Simulation summary

Within r²SCAN, sigma-9 (114)[1-10] symmetric tilt grain boundary in bcc Mo containing S (solute at its minimum-energy site, area per solute 0.84 nm²) is found to have a smallest S-Mo spacing around the S solute of 2.35 Å, a Q_Bader(S solute) of -1.17 e and a S solute Voronoi volume of 14.0 Å^3.
Within LAK on r2SCAN geometries, the nearest metal to an H on metal at an O vacancy holding one H (charge +1) in amorphous In-Ga-O with In:Ga = 2:1 (remark: such values missed their lab check, which had only other elements; a learned potential made the glass; some sites include a lasting rearrangement of the glass) is found to have a mean abs(C_Q) of ¹¹⁵In over 4 sites where the atom is In of 212 MHz, a ¹¹⁵In C_Q magnitude (min. of 4 In sites) of 110 MHz, a max. absolute ¹¹⁵In QCC (C_Q, 4 In sites) of 287 MHz and a 1σ width of the distribution of indium-115 quadrupolar coupling (C_Q) magnitudes over 4 In sites of 77 MHz.
An In atom (with a share of the trapped electrons; neighbours O at 2.11 and 2.21 Å; nearest metal Zn at 2.66 Å; 2.28 Å from the defect) at an O vacancy holding one H (charge -1; as H on metal; the missing O was bonded to 2 In and 1 Zn; nearest metals Zn at 1.8 Å, In at 2.3 Å, In at 2.3 Å, Ga at 3.2 Å and Ga at 3.7 Å) in amorphous InGaZnO4 with a low mass density of 4.75 g cm⁻³ was studied in r²SCAN (remark: a learned potential made the glass; metals trap two of the electrons, and in HSE06 such forms are almost never as stable as charge +1), where its sphere-projected s population difference for the same atom (defective minus defect-free) equals 0.30.
Within r2SCAN+rVV10, the reaction O-H* + Si2H6 → O-SiH3* + SiH4 (first ligand exchange) on α-cristobalite SiO2(101) surface with a single-silanol density of 4.9 nm⁻² (cell cross-section 1.63 nm² parallel to the surface) is found to have a new Si-O bond length in the product of 1.63 Å.
The reaction [C4H12NSi]* + Mo(PhEt)2 → [C4H12NSi]Mo(PhEt)* + PhEt (Mo(PhEt)2 = bis(ethylbenzene)molybdenum) at a full inhibitor layer of bis(dimethylamino)dimethylsilane (bound by SiMe2(NMe2)2 + H* → SiC4H12N* + C2H7N; 1.8 per nm²), less one molecule per cell, on a-Al2O3 slab with 7.2 surface OH per nm² (1.11 nm² supercell, gas pressure 10 Pa) was studied in transition-state theory on HSE06-D3(BJ)//r2SCAN+rVV10 (remark: not checked against measurements; crowded by its periodic images; from a constrained structure, not a true saddle; one patch of a glass that a learned potential made; the slab has a lower form; with estimated vibrations), where its log10[k(250 °C)/s⁻¹] for the adsorbed precursor state reacting equals -19.5.
The initial uptake of bis(2,4-dimethylpentadienyl)ruthenium after the inhibitor acetylacetone (enol) (100 Pa; a full layer wherever it stays) on bare Ru(0001) versus amorphous SiO2 with 4.1 OH per nm² (precursor at 10 Pa) was studied in transition-state theory on rev-vdW-DF2//r2SCAN+rVV10 (no better than guessing on published processes) (remark: this method missed its lab check on sticking probabilities; first steps on ideal surfaces, not a film's selectivity; one patch of a glass that a learned potential made; the slab has a lower form; this approach missed its lab check on selectivity; uptake on Ru(0001) may be too high; uptake on SiO2 is rough), where its log10 of the uptake selectivity for Ru(0001) over SiO2 (ratio of rates) at 150 °C equals -1.3, its log10 of the uptake selectivity for Ru(0001) over SiO2 (ratio of rates) at 250 °C equals -1.7 and its log10 of the uptake selectivity for Ru(0001) over SiO2 (ratio of rates) at 350 °C equals -1.6.
ZrCl4 adsorbed at the fluorinated (10-10) face of wurtzite ZnO, 11.9 F per square nanometre (coverage 0.75 per nm², reacted: split into ZrF2Cl3 (with F2 from the surface, on O and Zn) and Cl (on Zn), 1 Zr-Cl bond opened) was studied in r2SCAN+rVV10 (remark: not checked against measurements; the surface is metastable, as it has a lower form; other products may be lower), where its reaction energy for chemisorption from the gas, with reaction at the surface (negative = exothermic) equals -2.85 eV.
An O atom (bonded to 3 In and 1 Ga; 3.87 Å from the defect) at an O vacancy holding one H (charge -1; as H on metal; the missing O was bonded to 2 In and 2 Zn; nearest metals Zn at 1.8 Å, In at 2.0 Å, Zn at 2.3 Å, In at 2.7 Å and In at 3.7 Å) in amorphous In-Ga-Zn-O (In:Ga:Zn = 5:1:6) was studied in r²SCAN (remark: such values missed their lab check; a learned potential made the glass; it may ionize in a larger cell; metals trap two of the electrons, and in HSE06 such forms are almost never as stable as charge +1), where its nuclear quadrupole coupling constant C_Q of ¹⁷O equals -1.76 MHz and its EFG asymmetry parameter η equals 0.58.
An O atom (bonded to 3 In; 3.33 Å from the defect) at interstitial H (charge +1; as a hydroxyl; nearest metals Zn at 2.4 Å, Zn at 2.5 Å, Zn at 2.6 Å, In at 2.8 Å and In at 3.6 Å) in amorphous In-Ga-Zn-O (In:Ga:Zn = 4:2:3) was studied in LAK on r2SCAN geometries (remark: such values missed their lab check; a learned potential made the glass; includes a lasting rearrangement of the glass), where its nuclear quadrupole coupling constant C_Q of ¹⁷O equals 3.77 MHz.
CCC* + C* formation from the star isomer of C4* on the Si-terminated (10-12) surface of NbSi2 (star-C4: three bare carbon atoms around a fourth) was studied in rev-vdW-DF2 (remark: the surface itself rearranges), where its carbon–carbon distance in the transition structure (bond being broken) equals 1.94 Å, its imaginary frequency of the transition state (magnitude, rigid slab) equals 424 cm⁻¹, its q_Bader(ads) at the TS equals -4.69 e and its ZPE correction to the forward barrier equals -0.07 eV.
An In atom (bonded to 6 O; 3.00 Å from the defect) at interstitial H (charge -1; as a hydroxyl; nearest metals Zn at 2.4 Å, Zn at 2.4 Å, Zn at 2.5 Å, In at 2.7 Å and In at 3.0 Å) in amorphous In-Zn oxide (In:Zn = 1:1) was studied in r²SCAN (remark: such values missed their lab check, which had only other elements; a learned potential made the glass; it may ionize in a larger cell; metals trap two of the electrons, and in HSE06 such forms are almost never as stable as charge +1), where its ¹¹⁵In C_Q equals -317 MHz and its EFG asymmetry parameter η equals 0.85.
An In atom (neighbours O at 2.16, 2.24, 2.24, 2.24, 2.26 and 2.40 Å; H at 1.86 Å; nearest metal In at 3.06 Å; 1.86 Å from the defect) at interstitial H (charge -1; as H on metal; nearest metals In at 1.9 Å, In at 1.9 Å, Zn at 2.7 Å, In at 3.2 Å and In at 3.3 Å) in amorphous In-Ga-Zn-O (In:Ga:Zn = 3:2:1) was studied in HSE06 on r2SCAN geometries (remark: such values missed their lab check, which had only other elements; a learned potential made the glass; usually not the lowest form at this charge), where its ¹¹⁵In C_Q equals -181 MHz and its EFG asymmetry parameter η equals 0.46.